DFT results

orthorhombic Fe$_{2}$PtPd (110) (space group Pmmm, No. 47), t$_{film}$ = 4.4 Å; PBE; total magnetic moment per atom 1.8 μB/atom